DFT results

Calculations on O at the asymmetric 33.6° grain boundary (-2 -13 5)/(-3 -3 2) (Σ33) in bcc Mo (lowest arrangement found, 1.43 solute atoms per nm²) with RPBE (remark: not checked against measurements) yield a segregation energy from its most stable site in bulk Mo (negative if bound) (mean per solute atom) of -2.49 eV.